DFT results

Q: What does LDA give for NbSTe (P-6m2, No. 187) (P-6m2 site ordering, fraction of unlike pairs = 30%) (remark: doubtful)?
A: The DOS within ~0.4 eV of EF is 0.842 states/eV per atom.

Task: estimate the PBEsol result for In3N2Sb (P3m1, No. 156).
Answer: DOS within ~0.4 eV of EF 0.239 states/eV per atom

Q: What does PBE give for HfVS4 (P21/c, No. 14)?
A: The DOS within ~0.4 eV of EF is 0.411 states/eV per atom, the degree of spin polarisation around EF is 83.31 % and the largest single-site spin moment (m_max) is 1.445 Bohr magnetons.

Task: estimate the PBE result for Ta3AlC2 (P63/mmc, No. 194) (-1.5% [0001] uniaxial strain).
Answer: DOS within ~0.4 eV of EF 0.205 states/eV per atom

Task: estimate the r2SCAN result for WPdSi (Pnma, No. 62).
Answer: DOS within ~0.4 eV of EF 0.473 states/eV per atom

Q: What does revPBE give for MnTe2 (Pa-3, No. 205) (+3% isotropic strain within the (110) plane)?
A: The DOS within ~0.4 eV of EF is 0.605 states/eV per atom, the degree of spin polarisation around EF is -1.65 % and the largest single-site spin moment (m_max) is 3.626 Bohr magnetons.
In experiments on unstrained MnTe2 (cubic, Pa-3), the ordered moment is 5 μB (for Mn, 4.2 K).

Task: estimate the PBEsol result for HfZrTi2Ge4Si4 (C222) (-1.5% uniaxial strain along [010]).
Answer: DOS within ~0.4 eV of EF 0.341 states/eV per atom, strain energy per atom 3.934 meV per atom and tension-positive uniaxial stress -5.226 GPa

Q: What does optB88-vdW give for Si (Pm-3m) (started as Pm-3m)?
A: The DOS within ~0.4 eV of EF is 0.462 states/eV per atom.

Q: What does PBE give for ordered W0.5Mo0.5Ge0.25Si1.75 (P4mm, No. 99)?
A: The DOS within ~0.4 eV of EF is 0.143 states/eV per atom.

Task: estimate the PBEsol result for Sr3FeN3 (P63/m) (on the lattice of Ba3FeN3) (remark: doubtful).
Answer: DOS within ~0.4 eV of EF 0.260 states/eV per atom

Task: estimate the r2SCAN result for ordered BaFe2S1.5Se1.5 (Amm2, No. 38) (remark: doubtful).
Answer: DOS within ~0.4 eV of EF 0.536 states/eV per atom

Task: estimate the PBE result for ScB5P6 (Amm2, No. 38).
Answer: DOS within ~0.4 eV of EF 0.237 states/eV per atom

Q: What does SCAN give for TiVO4 (Pmn21)?
A: The DOS within ~0.4 eV of EF is 0.273 states/eV per atom, the degree of spin polarisation around EF is 99.64 % and the largest single-site spin moment (m_max) is 1.074 Bohr magnetons.

Task: estimate the LDA result for Ta4WTiC6 (C2/m, No. 12) (-2.4% isotropic strain within the (100) plane).
Answer: DOS within ~0.4 eV of EF 0.325 states/eV per atom

Q: What does PBE give for HfNbAlC (P-6m2, No. 187)?
A: The DOS within ~0.4 eV of EF is 0.369 states/eV per atom.

Q: What does PBEsol give for TaNbN2 (P-6) (-1.6% biaxial strain in the (0001) plane)?
A: The DOS within ~0.4 eV of EF is 0.126 states/eV per atom, the strain energy per atom is 12.29 meV per atom and the average of the two in-plane principal stresses (tension taken as positive) is -10.85 GPa.

Q: What does PBE give for Re2MoO9 (P4/mmm, No. 123)?
A: The DOS within ~0.4 eV of EF is 0.190 states/eV per atom.

Q: What does r2SCAN give for LiCu3In2 (P-3m1, No. 164)?
A: The DOS within ~0.4 eV of EF is 0.359 states/eV per atom.

Q: What does LDA give for Hf3Ta2S6Se4 (P3m1, No. 156)?
A: The DOS within ~0.4 eV of EF is 0.311 states/eV per atom.

Q: What does PBE give for WSn3S8 (R-3m, No. 166) (under biaxial strain of -2.4% in the (0001) plane, other dimensions fixed)?
A: The DOS within ~0.4 eV of EF is 0.388 states/eV per atom.

Q: What does PW91 give for PbRuO3 (Imma)?
A: The DOS within ~0.4 eV of EF is 0.663 states/eV per atom.

Q: What does PBE give for TiMoN2 (C2/m, No. 12) (+1.6% isotropic strain within the (100) plane)?
A: The DOS within ~0.4 eV of EF is 0.355 states/eV per atom.

Q: What does PBEsol give for Ba4ScSbTa2O12 (P4/mmm, No. 123)?
A: The DOS within ~0.4 eV of EF is 0.130 states/eV per atom.

Task: estimate the WC result for InSb (Immm).
Answer: DOS within ~0.4 eV of EF 0.412 states/eV per atom